formula; case; theory; remark; segregation energy from the same sort of site in bulk NiAl (negative if bound) (most stable site) [eV]
P substituting for Al at the Σ9 (221)[1-10] symmetric tilt grain boundary in CsCl-type NiAl; 1.35 solute atoms per nm²; r²SCAN; "not checked against measurements; a lower structure may exist"; -1.03